Simulation summary

HSE06 hybrid DFT predicts that interstitial O in amorphous In-Ga-Zn oxide (In:Ga:Zn = 1:1:4) (at a site where it rests at charge 0 as a peroxide ion, with O bonded to Zn at 2.00 Å, In at 2.23 Å, and O bonded to Zn at 1.97 Å, Zn at 1.98 Å) (remark: a learned potential made the glass; not checked against measurements, and a related check on crystals missed; a single hole may be bound too weakly; one site in one model; includes a lasting rearrangement of the glass; a lower form of another sort isn't counted) has an effective correlation energy U_eff of -0.63 eV.